Calculated properties

Q: What does GGA-PBE give for AlIn5N6 (space group P31m)?
A: The calculated density is 6.321 g cm⁻³, the mean nearest-neighbor separation is 2.062 Å, the cell length a is 6.062 Å, the lattice constant c is 5.656 Å, the mean In–neighbor distance (4 nearest neighbors) is 2.183 Å and the mean Al–neighbor distance (4 nearest neighbors) is 1.927 Å.

Q: What does r²SCAN give for Sr6GaBiO2 (space group P4/mmm)?
A: The calculated density is 5.140 g cm⁻³, the mean nearest-neighbor separation is 2.763 Å, the cell length a is 5.128 Å, the lattice constant c is 10.28 Å and the mean Sr–neighbor distance (2 nearest neighbors) is 2.571 Å.

Q: What does GGA-PBE give for In (space group I4/mmm)?
A: The calculated density is 7.034 g cm⁻³.
When it is measured, the density is 7.3 g/cm³ (face-centred tetragonal, 293 K).

Task: estimate the GGA-PBEsol result for La2Y2Sc3AlO12 (space group P-4).
Answer: calculated density 5.606 g cm⁻³, mean nearest-neighbor separation 2.055 Å, cell length a 5.508 Å, lattice constant c 7.902 Å, mean Al–neighbor distance (6 nearest neighbors) 1.922 Å and mean Sc–neighbor distance (6 nearest neighbors) 2.046 Å

Task: estimate the r²SCAN result for NaLaHf2O6 (space group Imm2).
Answer: calculated density 7.774 g cm⁻³, mean nearest-neighbor separation 2.129 Å, cell length a 5.745 Å, unit-cell edge length b 8.017 Å, lattice constant c 5.703 Å and mean Hf–neighbor distance (6 nearest neighbors) 2.071 Å

Task: estimate the PBE+D3(BJ) result for WReS2TeSe (space group Pm).
Answer: calculated density 9.127 g cm⁻³, mean nearest-neighbor separation 2.470 Å, cell length a 5.642 Å, unit-cell edge length b 3.221 Å, lattice constant c 12.83 Å and β (conventional cell) 90.87 deg

Task: estimate the DFT-LDA result for Al3InN2P2 (space group R3m).
Answer: calculated density 3.780 g cm⁻³, mean nearest-neighbor separation 2.054 Å, cell length a 7.003 Å, lattice constant c 17.73 Å, average distance between each Al atom and its closest neighbour 1.949 Å and average distance between each In atom and its closest neighbour 2.210 Å

Task: estimate the r²SCAN result for Y3ScB8 (space group P6/mmm).
Answer: calculated density 4.726 g cm⁻³, mean nearest-neighbor separation 2.129 Å, cell length a 6.528 Å, lattice constant c 3.791 Å, mean Y–neighbor distance (12 nearest neighbors) 2.684 Å and mean Sc–neighbor distance (12 nearest neighbors) 2.641 Å

Task: estimate the GGA-PBEsol result for Pt4SiGe (space group I41/amd).
Answer: calculated density 15.39 g cm⁻³, mean nearest-neighbor separation 2.482 Å, cell length a 5.596 Å, lattice constant c 12.14 Å, mean Si–neighbor distance (8 nearest neighbors) 2.477 Å and mean Ge–neighbor distance (8 nearest neighbors) 2.511 Å

Task: estimate the GGA-PBE result for GaInO3 (space group R3c).
Answer: calculated density 6.705 g cm⁻³, mean nearest-neighbor separation 2.001 Å, cell length a 5.330 Å, lattice constant c 14.04 Å and mean Ga–neighbor distance (6 nearest neighbors) 2.057 Å

Task: estimate the r²SCAN+D3(BJ) result for NbW3Se2S6 (space group Pm).
Answer: calculated density 7.178 g cm⁻³, mean nearest-neighbor separation 2.441 Å, cell length a 5.855 Å, unit-cell edge length b 3.248 Å, lattice constant c 12.21 Å and β (conventional cell) 97.73 deg

Q: What does GGA-PBE give for Li9Si4 (space group P63/mmc)?
A: The calculated density is 1.482 g cm⁻³, the mean nearest-neighbor separation is 2.531 Å, the cell length a is 4.407 Å, the lattice constant c is 23.30 Å and the mean Si–neighbor distance (11 nearest neighbors) is 2.751 Å.

Task: estimate the GGA-PBE result for Cd4S3Se (space group Amm2).
Answer: calculated density 4.819 g cm⁻³, mean nearest-neighbor separation 2.580 Å, cell length a 4.237 Å, unit-cell edge length b 8.479 Å, lattice constant c 11.99 Å and mean Cd–neighbor distance (4 nearest neighbors) 2.596 Å

Task: estimate the GGA-PBEsol result for Hf2GeSi3N8 (space group Pm).
Answer: calculated density 5.906 g cm⁻³, mean nearest-neighbor separation 1.801 Å, cell length a 7.864 Å, unit-cell edge length b 3.094 Å, lattice constant c 7.948 Å and β (conventional cell) 114.5 deg

Task: estimate the GGA-PBEsol result for Al2BN3 (space group Cmc21).
Answer: calculated density 3.383 g cm⁻³, mean nearest-neighbor separation 1.692 Å, cell length a 8.862 Å, unit-cell edge length b 5.094 Å, lattice constant c 4.645 Å and mean Al–neighbor distance (4 nearest neighbors) 1.890 Å

Task: estimate the r²SCAN result for Sn3SiGe (space group Pm).
Answer: calculated density 5.151 g cm⁻³, mean nearest-neighbor separation 2.597 Å, cell length a 7.547 Å, unit-cell edge length b 4.384 Å, lattice constant c 17.98 Å and β (conventional cell) 97.87 deg